Simulation summary

compound  symmetry  case  method  result
(11-20) Al₄PAs₂Sb surface  R3m, #160  10.2-Å-thick slab  PBE  mean distance to the closest neighbouring atom 2.452 angstrom; distance between the top and bottom atomic planes of the slab 9.376 angstrom; minimum interatomic distance 2.336 angstrom
GeSn₂N₄  R3m, #160  -  PBE  average volume per atom 12.5 Å³/atom